Relaxed structures from a DFT study of these cases:
- C on Si's site with added H near the interface of Si3N4 on Si(001)
- C on Si's site near the interface of Si3N4 on Si(001)

They can include metastable forms and reference structures, such as a clean host or a free molecule. Learned potentials proposed many of the starting structures, and made any amorphous part.

A periodic cell (CH18N72Si162), relaxed in r2SCAN:
253
Lattice="11.5491 0 0 0 11.5491 0 0.5542 0.4135 28.1478" pbc="T T T"
N 6.864 3.533 0.031
Si 6.568 8.947 0.039
N 11.407 5.027 0.088
N 6.56 10.636 0.12
H 0.113 5.991 0.269
N 4.041 3.942 0.464
N 4.161 0.216 0.572
Si 9.719 0.454 0.801
Si 9.927 4.558 0.976
Si 9.724 8.467 0.968
Si 2.483 3.465 1.145
Si 5.644 3.805 1.218
Si 2.551 11.52 1.239
Si 2.819 7.727 1.344
Si 5.651 11.412 1.413
Si 5.218 7.836 1.553
Si 9.969 2.369 2.221
Si 2.127 5.668 2.363
Si 9.772 6.388 2.381
Si 5.89 5.812 2.525
Si 9.636 10.2 2.491
Si 5.993 1.919 2.581
Si 2.164 9.64 2.591
Si 2.268 1.809 2.707
Si 5.724 9.679 2.94
Si 8.037 2.163 3.735
Si 0.18 6.058 3.724
Si 0.2 2.148 3.798
Si 7.881 6.054 3.792
Si 0.097 9.879 3.79
Si 3.969 5.777 3.906
Si 7.833 9.845 3.971
Si 4.146 1.933 4.061
Si 3.846 9.736 4.233
Si 0.178 4.107 5.13
Si 7.932 4.078 5.135
Si 0.161 0.226 5.211
Si 7.896 0.272 5.241
Si 0.155 7.924 5.181
Si 4.047 3.927 5.315
Si 3.95 7.704 5.344
Si 7.862 7.887 5.277
Si 4.005 0.126 5.505
Si 9.826 4.057 6.547
Si 9.807 0.186 6.627
Si 2.062 4.03 6.58
Si 6.019 4.03 6.577
Si 2.017 7.849 6.642
Si 5.934 7.841 6.628
Si 9.806 7.861 6.626
Si 2.012 0.206 6.703
Si 6.012 0.191 6.699
Si 5.973 2.149 8.001
Si 2.038 2.155 8.006
Si 9.808 2.151 7.954
Si 2.05 5.926 7.983
Si 5.966 5.926 7.983
Si 9.807 5.924 8.002
Si 2.063 9.777 7.999
Si 5.971 9.766 7.998
Si 9.802 9.799 8.013
Si 4.005 2.156 9.319
Si 4.006 5.953 9.305
Si 4.016 9.786 9.325
Si 7.897 2.15 9.35
Si 11.691 2.151 9.38
Si 7.862 5.92 9.372
Si 11.728 5.906 9.393
Si 7.863 9.771 9.395
Si 11.731 9.776 9.405
Si 4.013 0.19 10.626
Si 7.85 0.221 10.683
Si 11.748 0.213 10.703
Si 3.994 4.071 10.707
Si 4.011 7.851 10.703
Si 7.84 4.026 10.795
Si 11.742 4.024 10.817
Si 7.866 7.823 10.755
Si 11.723 7.822 10.761
Si 5.889 0.281 12.025
Si 9.795 11.687 11.994
Si 2.156 0.262 12.055
Si 5.848 4.024 12.142
Si 9.792 4.064 12.124
Si 2.114 7.839 12.121
Si 5.913 7.836 12.1
Si 9.792 7.788 12.119
Si 2.162 4.026 12.186
Si 9.8 2.061 13.301
Si 2.077 9.856 13.336
Si 5.964 9.87 13.284
Si 9.792 9.763 13.361
Si 5.879 5.923 13.549
Si 2.401 2.108 13.578
Si 5.612 2.124 13.552
Si 2.131 5.941 13.588
Si 9.796 5.926 13.607
Si 7.772 2.024 14.542
Si 11.8 2.025 14.607
Si 4.041 10.056 14.578
Si 7.856 9.745 14.676
Si 11.707 9.784 14.713
C 4.01 2.123 14.81
Si 7.8 5.857 14.926
Si 11.763 5.934 14.989
Si 4.019 5.882 15.053
Si 4.107 8.204 15.946
Si 7.853 11.722 15.927
Si 3.995 0.504 15.959
Si 11.633 11.727 16.022
Si 7.878 3.75 16.075
Si 11.714 3.8 16.093
Si 7.763 7.88 16.15
Si 11.838 7.987 16.244
Si 4.002 3.542 16.317
H 9.613 9.798 17.124
Si 9.681 0.688 17.284
Si 9.803 3.156 17.27
Si 9.738 8.31 17.302
Si 5.988 11.746 17.321
Si 2.002 0.267 17.356
Si 5.875 8.541 17.434
Si 2.368 8.683 17.376
Si 6.179 3.189 17.604
Si 1.815 3.283 17.691
N 5.948 10.17 18.107
N 2.157 10.271 18.216
N 6.282 1.544 18.437
N 1.624 1.638 18.463
N 2.781 7.433 18.526
N 5.655 7.412 18.738
H 6.42 6.753 18.849
N 9.816 4 18.856
N 6.643 4.32 18.909
N 1.364 4.512 18.907
H 11.591 7.182 18.886
H 6.613 10.158 18.889
N 4.029 5.093 19.401
Si 4.187 6.829 19.388
N 11.157 9.899 19.41
Si 9.945 11.161 19.394
Si 1.366 7.335 19.517
Si 8.229 4.066 19.642
Si 9.843 8.721 19.604
Si 11.349 4.247 19.733
Si 1.277 10.16 19.755
Si 0.794 1.368 20.036
N 8.775 10.082 20.119
N 10.685 0.868 20.232
Si 6.427 1.682 20.196
Si 5.375 4.293 20.16
Si 2.485 4.889 20.238
H 10.063 1.646 20.423
N 1.657 8.74 20.519
N 7.833 2.621 20.59
N 0.522 2.929 20.639
N 5.113 2.698 20.68
N 1.756 6.331 20.793
N 1.617 11.539 20.784
H 4.018 10.247 20.863
N 9.313 7.763 20.972
H 6.137 8.654 21.039
N 8.401 5.051 21.058
N 10.964 5.068 21.246
N 4.167 7.164 21.167
N 6.009 0.56 21.491
Si 2.59 7.724 21.51
N 5.79 5.094 21.639
H 6.53 5.782 21.579
Si 8.367 9.218 21.588
Si 9.607 6.149 21.661
N 6.639 9.221 21.722
N 3.102 4.374 21.792
N 4.005 10.394 21.874
Si 11.262 3.489 22.025
Si 8.31 3.591 21.969
Si 4.9 1.794 22.141
Si 4.298 5.698 22.195
Si 2.668 11.473 22.215
Si 5.717 10.572 22.281
N 3.185 1.575 22.351
N 9.795 2.778 22.358
H 11.603 8.775 22.488
Si 2.517 3.107 22.818
H 11.037 11.562 22.794
N 11.318 7.971 23.037
N 2.421 8.081 23.096
N 0.832 3.041 23.201
N 8.977 9.537 23.222
N 9.299 6.413 23.4
N 8.002 3.808 23.684
N 8.234 0.942 23.847
N 5.452 2.03 23.804
Si 9.828 8.081 23.82
N 2.109 10.84 23.793
N 10.904 11.519 23.804
Si 9.116 2.414 23.882
N 4.231 5.941 23.901
Si 1.117 7.429 23.919
N 6.065 10.821 23.993
N 1.369 5.786 24.077
H 4.45 7.922 24.224
Si 9.24 11.078 24.171
Si 2.681 9.247 24.301
Si 6.6 0.88 24.435
N 3.092 3.526 24.36
H 0.606 5.274 24.509
Si 8.399 5.323 24.463
Si 2.836 5.199 24.733
N 4.314 8.82 24.679
Si 11.996 2.745 24.826
Si 0.813 11.539 24.766
N 7.052 6.298 24.875
Si 5.504 5.636 25.009
N 10.287 2.513 25.052
Si 4.475 2.792 25.058
N 1.417 8.433 25.313
Si 5.568 9.768 25.277
N 1.303 1.486 25.525
N 10.107 8.393 25.546
N 5.247 4.135 25.783
N 8.82 10.834 25.849
N 11.954 4.084 25.893
N 9.116 4.879 26
N 11.904 10.712 26.141
N 6.586 1.004 26.181
Si 10.312 3.72 26.236
N 3.934 1.729 26.309
N 6.992 8.837 26.277
Si 11.676 9.034 26.254
Si 8.831 9.222 26.349
Si 6.777 7.073 26.434
N 2.821 5.334 26.475
N 4.756 10.576 26.512
N 5.201 6.516 26.559
Si 2.315 1.717 26.935
Si 5.044 0.63 26.996
H 4.045 10.033 26.984
Si 8.01 11.934 27.027
Si 4.449 5.06 27.064
Si 1.423 4.575 27.151
H 10.262 3.25 27.618
Si 8.59 5.08 27.672
N 7.798 6.581 27.682
Si 12.006 11.074 27.82
N 9.042 1.322 27.9
N 2.064 3.183 27.934
N 11.61 9.245 28.023
N 2.044 11.884 27.993
H 7.755 2.978 28.126
H 8.392 7.31 28.066
H 2.989 8.32 28.061
N 8.851 8.999 28.061

A periodic cell (CH18N72Si162), relaxed in HSE06:
253
Lattice="11.5491 0 0 0 11.5491 0 0.5542 0.4135 28.1478" pbc="T T T"
N 6.87 3.532 0.04
Si 6.557 8.938 0.028
N 11.415 5.004 0.108
N 6.545 10.625 0.118
H 0.097 5.977 0.26
N 4.045 3.948 0.467
N 4.153 0.212 0.572
Si 9.708 0.445 0.804
Si 9.926 4.547 0.979
Si 9.717 8.468 0.96
Si 2.49 3.464 1.146
Si 5.645 3.804 1.219
Si 2.545 11.518 1.238
Si 2.823 7.724 1.366
Si 5.641 11.404 1.411
Si 5.219 7.831 1.565
Si 9.962 2.36 2.223
Si 2.129 5.661 2.369
Si 9.774 6.383 2.378
Si 5.892 5.807 2.53
Si 9.636 10.194 2.492
Si 5.988 1.913 2.58
Si 2.168 9.642 2.601
Si 2.268 1.807 2.708
Si 5.723 9.676 2.944
Si 8.033 2.157 3.736
Si 0.18 6.054 3.725
Si 0.197 2.145 3.797
Si 7.884 6.051 3.795
Si 0.097 9.875 3.793
Si 3.97 5.773 3.909
Si 7.834 9.842 3.974
Si 4.145 1.929 4.065
Si 3.848 9.736 4.24
Si 0.176 4.103 5.131
Si 7.931 4.074 5.136
Si 0.16 0.224 5.212
Si 7.896 0.269 5.244
Si 0.155 7.921 5.182
Si 4.047 3.925 5.318
Si 3.95 7.702 5.345
Si 7.864 7.884 5.279
Si 4.005 0.126 5.511
Si 9.825 4.053 6.549
Si 9.807 0.183 6.629
Si 2.06 4.027 6.58
Si 6.019 4.027 6.579
Si 2.018 7.846 6.644
Si 5.934 7.839 6.629
Si 9.807 7.858 6.628
Si 2.01 0.205 6.705
Si 6.013 0.189 6.703
Si 5.973 2.147 8.004
Si 9.807 2.148 7.957
Si 2.037 2.153 8.009
Si 2.049 5.924 7.984
Si 5.967 5.924 7.984
Si 9.806 5.92 8.004
Si 2.062 9.775 8
Si 5.971 9.763 8
Si 9.802 9.796 8.015
Si 4.005 2.153 9.32
Si 4.005 5.951 9.305
Si 4.016 9.783 9.326
Si 7.897 2.148 9.353
Si 11.69 2.149 9.382
Si 7.861 5.917 9.375
Si 11.727 5.903 9.395
Si 7.862 9.769 9.398
Si 11.73 9.775 9.408
Si 4.013 0.188 10.627
Si 7.848 0.22 10.686
Si 11.748 0.212 10.706
Si 3.994 4.069 10.707
Si 4.01 7.848 10.704
Si 7.839 4.023 10.798
Si 11.742 4.021 10.819
Si 7.865 7.821 10.757
Si 11.722 7.82 10.763
Si 5.886 0.279 12.028
Si 9.794 11.687 11.995
Si 2.157 0.261 12.057
Si 5.847 4.021 12.145
Si 9.791 4.064 12.126
Si 2.114 7.837 12.121
Si 5.912 7.833 12.103
Si 9.791 7.786 12.121
Si 2.162 4.023 12.186
Si 9.799 2.061 13.303
Si 2.077 9.855 13.336
Si 5.963 9.868 13.286
Si 9.79 9.763 13.363
Si 2.404 2.106 13.581
Si 5.606 2.122 13.557
Si 2.129 5.938 13.586
Si 5.879 5.921 13.551
Si 9.794 5.925 13.61
Si 7.77 2.025 14.543
Si 11.8 2.026 14.607
Si 4.04 10.055 14.579
Si 7.855 9.746 14.68
Si 11.706 9.784 14.711
C 4.008 2.122 14.809
Si 7.799 5.855 14.93
Si 11.762 5.933 14.989
Si 4.017 5.873 15.051
Si 4.102 8.197 15.942
Si 7.852 11.725 15.929
Si 3.995 0.508 15.956
Si 11.634 11.727 16.019
Si 7.874 3.746 16.08
Si 11.711 3.798 16.095
Si 7.763 7.883 16.152
Si 11.836 7.989 16.243
Si 3.999 3.534 16.31
H 9.615 9.817 17.118
Si 9.686 0.686 17.279
Si 9.8 3.151 17.273
Si 9.74 8.326 17.3
Si 5.987 11.75 17.32
Si 2.001 0.268 17.353
Si 5.867 8.541 17.43
Si 2.364 8.684 17.372
Si 6.173 3.18 17.608
Si 1.811 3.278 17.69
N 5.946 10.17 18.093
N 2.157 10.271 18.208
N 6.274 1.543 18.443
N 1.624 1.636 18.459
N 2.776 7.431 18.518
N 5.641 7.415 18.733
N 9.811 3.992 18.857
N 6.637 4.313 18.909
N 1.36 4.504 18.908
H 6.407 6.764 18.853
H 11.589 7.194 18.867
H 6.604 10.157 18.877
N 4.023 5.091 19.4
Si 4.176 6.828 19.387
N 11.166 9.893 19.399
Si 9.957 11.155 19.385
Si 1.364 7.336 19.507
Si 8.223 4.062 19.643
Si 9.852 8.72 19.605
Si 11.345 4.239 19.733
Si 1.283 10.159 19.747
Si 0.8 1.365 20.029
N 8.793 10.079 20.118
N 10.695 0.863 20.218
Si 6.42 1.692 20.2
Si 5.369 4.293 20.161
Si 2.48 4.89 20.235
H 10.075 1.636 20.427
N 1.659 8.737 20.509
N 7.826 2.627 20.594
N 0.52 2.924 20.639
N 5.107 2.7 20.687
N 1.747 6.331 20.784
N 1.626 11.537 20.776
H 4.014 10.242 20.876
N 9.318 7.764 20.973
H 6.147 8.669 21.036
N 8.399 5.051 21.056
N 10.958 5.059 21.244
N 4.156 7.159 21.164
N 6.006 0.57 21.496
Si 2.581 7.718 21.505
N 5.784 5.096 21.635
H 6.529 5.776 21.576
Si 8.376 9.223 21.585
Si 9.605 6.149 21.663
N 6.648 9.241 21.713
N 3.097 4.376 21.789
N 4.008 10.404 21.883
Si 11.258 3.484 22.023
Si 8.313 3.593 21.969
Si 4.896 1.795 22.147
Si 4.29 5.694 22.19
Si 2.667 11.478 22.213
Si 5.72 10.582 22.283
N 3.182 1.578 22.351
N 9.793 2.77 22.354
H 11.601 8.746 22.476
Si 2.513 3.11 22.816
H 11.025 11.572 22.803
N 11.314 7.955 23.037
N 2.412 8.081 23.091
N 0.83 3.048 23.2
N 8.982 9.541 23.22
N 9.287 6.417 23.399
N 8.011 3.809 23.681
N 5.447 2.025 23.81
Si 9.824 8.082 23.814
N 2.097 10.846 23.785
N 10.895 11.53 23.811
N 8.233 0.944 23.86
Si 9.119 2.413 23.881
N 4.229 5.937 23.898
Si 1.114 7.426 23.922
N 6.069 10.818 23.995
N 1.374 5.787 24.093
H 4.431 7.927 24.233
Si 9.235 11.078 24.177
Si 2.668 9.255 24.29
Si 6.597 0.877 24.441
N 3.088 3.52 24.36
H 0.616 5.276 24.535
Si 8.399 5.322 24.463
Si 2.84 5.193 24.738
N 4.3 8.831 24.675
Si 12.001 2.751 24.826
Si 0.806 11.545 24.765
N 7.047 6.286 24.881
N 10.293 2.527 25.046
Si 5.496 5.632 25.008
Si 4.468 2.783 25.061
N 1.406 8.444 25.303
Si 5.562 9.768 25.277
N 1.301 1.489 25.527
N 10.101 8.4 25.539
N 5.233 4.132 25.781
N 11.956 4.084 25.899
N 8.808 10.83 25.851
N 9.118 4.884 26.001
N 11.899 10.719 26.139
N 6.58 0.998 26.185
Si 10.313 3.724 26.237
Si 11.665 9.044 26.243
N 3.931 1.719 26.309
N 6.985 8.83 26.278
Si 8.822 9.219 26.347
Si 6.773 7.064 26.435
N 2.82 5.328 26.48
N 4.757 10.568 26.518
N 5.196 6.509 26.554
Si 2.314 1.712 26.938
Si 5.043 0.621 26.999
H 4.036 10.029 26.975
Si 8.001 11.926 27.032
Si 4.446 5.054 27.064
Si 1.427 4.565 27.159
H 10.246 3.237 27.617
Si 8.588 5.079 27.672
N 7.79 6.577 27.686
Si 11.996 11.074 27.819
N 9.031 1.309 27.909
N 2.075 3.177 27.938
N 11.597 9.252 28.011
N 2.034 11.883 27.998
H 7.759 2.977 28.136
H 8.384 7.309 28.062
H 2.994 8.32 28.085
N 8.841 8.992 28.056

A periodic cell (CH19N72Si162, charge -1), relaxed in r2SCAN:
254
Lattice="11.5491 0 0 0 11.5491 0 0.5542 0.4135 28.1478" pbc="T T T"
N 6.861 3.521 0.026
Si 6.565 8.941 0.042
N 11.399 5.021 0.096
N 6.555 10.629 0.12
H 0.11 5.98 0.293
N 4.039 3.923 0.465
N 4.156 0.21 0.572
Si 9.713 0.447 0.806
Si 9.919 4.544 0.98
Si 9.722 8.46 0.967
Si 2.48 3.449 1.149
Si 5.642 3.783 1.215
Si 2.547 11.507 1.238
Si 2.815 7.706 1.331
Si 5.644 11.399 1.415
Si 5.213 7.815 1.543
Si 9.963 2.352 2.227
Si 2.125 5.644 2.35
Si 9.766 6.372 2.377
Si 5.883 5.788 2.512
Si 9.631 10.185 2.491
Si 5.991 1.899 2.581
Si 2.161 9.617 2.58
Si 2.264 1.789 2.707
Si 5.716 9.656 2.932
Si 8.033 2.131 3.736
Si 0.18 6.02 3.704
Si 0.196 2.116 3.798
Si 7.872 6.017 3.774
Si 0.095 9.846 3.781
Si 3.965 5.741 3.894
Si 7.826 9.812 3.963
Si 4.142 1.899 4.062
Si 3.839 9.7 4.227
Si 7.925 4.047 5.127
Si 0.176 4.074 5.121
Si 0.159 0.188 5.206
Si 7.891 0.234 5.237
Si 0.158 7.877 5.154
Si 4.043 3.894 5.311
Si 3.945 7.663 5.33
Si 7.852 7.842 5.251
Si 4.001 0.088 5.501
Si 9.822 4.015 6.531
Si 9.804 0.134 6.618
Si 2.057 3.99 6.575
Si 6.016 3.99 6.573
Si 2.011 7.797 6.623
Si 5.931 7.789 6.61
Si 9.803 7.785 6.574
Si 6.008 0.144 6.696
Si 2.007 0.161 6.7
Si 9.804 2.111 7.934
Si 9.799 9.702 7.948
Si 2.033 2.112 8
Si 5.97 2.104 7.995
Si 2.045 5.884 7.979
Si 5.964 5.884 7.979
Si 9.804 5.876 7.989
Si 2.055 9.718 7.98
Si 5.97 9.706 7.979
Si 4.001 2.106 9.31
Si 7.901 2.099 9.336
Si 4.002 5.904 9.3
Si 4.012 9.715 9.299
Si 7.886 9.672 9.342
Si 11.679 2.103 9.366
Si 7.863 5.862 9.366
Si 11.72 5.85 9.386
Si 11.699 9.681 9.354
Si 4.01 11.665 10.582
Si 7.901 11.667 10.593
Si 11.69 11.664 10.614
Si 3.992 4.025 10.701
Si 4.006 7.795 10.708
Si 7.831 3.975 10.794
Si 11.746 3.975 10.816
Si 7.858 7.758 10.759
Si 11.722 7.759 10.764
Si 2.079 11.686 11.917
Si 5.959 11.7 11.884
Si 9.791 11.647 11.978
Si 5.84 3.945 12.147
Si 9.79 4.024 12.119
Si 9.787 7.75 12.123
Si 2.115 7.763 12.138
Si 5.902 7.756 12.121
Si 2.166 3.949 12.189
Si 9.801 2.027 13.306
Si 2.07 9.807 13.309
Si 5.966 9.817 13.258
Si 2.412 1.908 13.404
Si 5.604 1.919 13.378
Si 9.79 9.734 13.363
Si 5.846 5.844 13.594
Si 2.153 5.864 13.628
Si 9.791 5.89 13.611
C 4.019 1.534 14.26
Si 7.733 2.001 14.498
Si 4.038 10.028 14.546
Si 0.293 2 14.566
Si 7.848 9.737 14.671
Si 11.712 9.774 14.709
Si 7.791 5.838 14.935
Si 11.762 5.91 14.994
Si 4.01 5.94 15.178
H 3.929 3.095 15.596
Si 3.995 0.476 15.814
Si 4.104 8.224 15.929
Si 7.846 11.729 15.917
Si 11.638 11.732 16.015
Si 7.841 3.724 16.065
Si 11.738 3.772 16.086
Si 7.752 7.879 16.155
Si 11.844 7.981 16.246
Si 3.975 3.991 16.791
H 9.61 9.793 17.125
Si 2.025 0.322 17.32
Si 5.956 0.262 17.274
Si 9.679 0.688 17.267
Si 9.797 3.154 17.264
Si 9.738 8.305 17.3
Si 5.859 8.592 17.426
Si 2.38 8.725 17.373
Si 6.15 3.294 17.66
Si 1.817 3.381 17.756
N 5.915 10.231 18.079
N 2.171 10.322 18.206
N 6.239 1.603 18.43
N 1.643 1.692 18.46
N 2.789 7.485 18.549
N 5.657 7.491 18.767
N 9.815 4.022 18.859
H 6.428 6.841 18.882
H 11.592 7.237 18.916
H 6.58 10.231 18.859
N 6.667 4.393 18.964
N 1.33 4.592 18.964
Si 4.195 6.901 19.42
N 11.17 9.915 19.402
Si 9.953 11.173 19.371
N 4.034 5.168 19.469
Si 1.372 7.391 19.535
Si 9.859 8.731 19.602
Si 8.241 4.095 19.66
Si 1.289 10.205 19.738
Si 11.334 4.279 19.757
Si 0.801 1.402 20.017
N 8.793 10.094 20.12
N 10.693 0.889 20.201
Si 6.413 1.72 20.184
Si 5.391 4.356 20.202
Si 2.472 4.96 20.274
H 10.066 1.671 20.36
N 1.671 8.802 20.531
N 7.838 2.635 20.591
N 0.511 2.949 20.645
N 5.124 2.755 20.706
N 1.751 6.401 20.828
N 1.62 11.579 20.78
H 4.011 10.28 20.863
N 9.32 7.776 20.981
H 6.159 8.722 20.986
N 8.408 5.061 21.088
N 4.173 7.224 21.203
N 10.964 5.085 21.277
N 5.996 0.592 21.485
Si 2.596 7.788 21.524
H 6.528 5.836 21.641
Si 8.374 9.238 21.582
N 5.79 5.145 21.692
Si 9.608 6.165 21.68
N 6.643 9.254 21.709
N 3.087 4.42 21.819
N 4 10.42 21.875
Si 11.258 3.495 22.034
Si 8.314 3.593 21.977
Si 4.901 1.826 22.146
Si 4.287 5.748 22.219
Si 2.664 11.504 22.211
Si 5.715 10.6 22.272
N 3.187 1.606 22.356
N 9.795 2.776 22.369
H 11.597 8.774 22.474
Si 2.514 3.134 22.826
H 11.028 11.582 22.795
N 11.315 7.988 23.049
N 2.414 8.11 23.114
N 0.83 3.055 23.21
N 8.971 9.549 23.228
N 9.293 6.428 23.417
N 8.004 3.813 23.694
N 5.45 2.045 23.815
Si 9.822 8.094 23.824
N 2.107 10.864 23.797
N 10.897 11.531 23.806
N 8.23 0.951 23.856
Si 9.116 2.42 23.891
N 4.216 5.969 23.93
Si 1.114 7.45 23.929
N 6.062 10.835 23.99
N 1.362 5.808 24.099
H 4.435 7.933 24.236
Si 9.234 11.085 24.174
Si 2.677 9.274 24.314
Si 6.595 0.892 24.441
N 3.087 3.542 24.373
H 0.594 5.296 24.522
Si 8.395 5.329 24.47
N 4.309 8.835 24.686
Si 11.995 2.754 24.832
Si 2.827 5.216 24.751
Si 0.804 11.55 24.768
N 7.045 6.299 24.885
Si 5.495 5.645 25.021
N 10.288 2.517 25.06
Si 4.468 2.801 25.065
N 1.416 8.452 25.326
Si 5.568 9.778 25.273
N 1.299 1.494 25.531
N 10.105 8.401 25.551
N 5.242 4.142 25.792
N 11.952 4.091 25.9
N 8.813 10.837 25.852
N 9.115 4.882 26.006
N 11.888 10.725 26.142
N 6.583 1.01 26.188
Si 10.311 3.724 26.242
N 3.93 1.734 26.313
N 6.991 8.838 26.276
Si 11.669 9.045 26.257
Si 6.775 7.074 26.444
Si 8.825 9.224 26.351
N 2.817 5.339 26.495
N 4.757 10.583 26.511
N 5.199 6.519 26.578
Si 2.31 1.716 26.939
Si 5.041 0.635 26.999
H 4.052 10.034 26.984
Si 8.004 11.933 27.031
Si 4.446 5.061 27.076
Si 1.419 4.574 27.163
H 10.262 3.243 27.621
Si 8.585 5.074 27.677
N 7.798 6.578 27.687
Si 11.999 11.077 27.823
N 9.037 1.318 27.904
N 2.058 3.176 27.938
H 2.987 8.3 28.047
N 11.606 9.248 28.023
N 2.041 11.878 27.991
H 7.758 2.968 28.119
H 8.394 7.304 28.073
N 8.848 8.997 28.061
